Calculated properties

formula, theory, "transmission coefficient κ (Eckart tunneling, highest TS, 100 °C)", "transmission coefficient κ (Eckart tunneling, highest TS, 200 °C)", "transmission coefficient κ (Eckart tunneling, highest TS, 300 °C)", "transmission coefficient κ (Eckart tunneling, highest TS, 400 °C)"
the gas-phase silylation MoO2Cl2 + Si2Cl6 → MoO2(SiCl3)Cl + SiCl4, ωB97M-V//ωB97X-D3(BJ), 1, 1, 1, 1